First-principles data

crystal & space group & case & theory & remark & result \\
\hline
Al–Rh pair (neutral atoms, isolated) & - & lab energies for Al on stationary Rh, classical scattering off the repulsive wall of the lowest electronic state found & scalar-relativistic r2SCAN & not checked against measurements & nuclear stopping cross section (at 126 eV) 148 eV Å²; nuclear stopping cross section (at 379 eV) 272 eV Å²; nuclear stopping cross section (at 1262 eV) 451 eV Å²; nuclear stopping cross section (at 3787 eV) 650 eV Å² \\
ferroelectric orthorhombic HfO$_2$ & - & point defect $\mathrm{V_{O}}$, charge-state-specific ground-state geometry & r²SCAN & its two charges lie on unlike sites or axes; not checked against measurements & transition level above valence band (+1/0) 3.10 eV; pressure coefficient of the transition level's height above the valence band (+1/0) -7 meV/GPa; pressure coefficient of the transition level's depth below the conduction band (+1/0) 18 meV/GPa \\
AlSb & F-43m & Co on Al's site & r2SCAN+rVV10 & - & Bader charge of the Co atom (defect charge 0) 0.27 e; Bader charge of the Co atom (defect charge -1) 0.32 e; Bader charge of the Co atom (defect charge -2) 0.14 e \\
a single Ir adatom at an A step (with a square microfacet), with Ru in every second site of its edge, of Ir(111) & - & - & transition-state theory on r2SCAN+rVV10 with PBEsol's prefactor & this method missed its lab check on barriers; the slab's magnetism may be an artefact; the added element's arrangement is assumed & rate per path of hopping on the terrace (25 °C) 360000 s⁻¹; rate per path of hopping on the terrace (100 °C) 8.9e+06 s⁻¹; rate per path of hopping on the terrace (250 °C) 3.4e+08 s⁻¹; rate per path of hopping on the terrace (400 °C) 2.6e+09 s⁻¹ \\
(Sc_Al, O_N) defect pair at the 180° domain wall parallel to (21$\bar{3}$0) in hexagonal wurtzite AlN & - & IDB* wall with one kink per 2.5 unit cells, moving by kink propagation, q = +1, defect sites (0.333, 0.667, 0) and (0.333, 0.667, -0.5) in the non-polar parent cell, wall area per defect 82 Å² & HSE06 on r2SCAN+rVV10 geometries & not checked against measurements; uncorrected for its images' field, which can attract the wall & barrier for the wall to step through the defect (easier direction) 0.612 eV; barrier for the wall to step through the defect (harder direction) 0.776 eV; highest overall climb for the wall to pass the defect (easier direction) 1.235 eV; highest overall climb for the wall to pass the defect (harder direction) 1.400 eV \\
AgAuZn2 & Fm-3m & - & r²SCAN & not checked against measurements & Fermi surface area summed over both spins 35.9 Å⁻²; mean Fermi velocity 15.1 ×10⁵ m/s; density of states at the Fermi level 0.231 states/(eV atom) \\
clean TiN(100) surface & - & reaction [C4H10O3Si]H* + MoCl5 → [C4H10O3Si]MoCl4* + HCl at a full inhibitor layer of butyltrihydroxysilane (bound by Si(nBu)(OH)3 → SiC4H11O3* + ½ H2; 5.6 per nm²), 1.78 nm² slab cell, gas phase at 10 Pa & transition-state theory on r2SCAN+rVV10 & not checked against measurements; from a constrained structure, not a true saddle; the adsorbed precursor is ionized, so this holds only at about one per cell; with estimated vibrations & log10 of the prefactor of the reaction from the adsorbed state in s⁻¹ (400 °C) 10.8; log10 of the rate constant of the reaction from the adsorbed state in s⁻¹ (400 °C) -27.5 \\
Ni5Al3 & Cmmm & Ni vacancy, the 4e Ni site, with the a axis shorter than b & r2SCAN + dilute-defect thermodynamics & not checked against measurements & effective formation energy at low temperature (stoichiometric crystal) 1.23 eV \\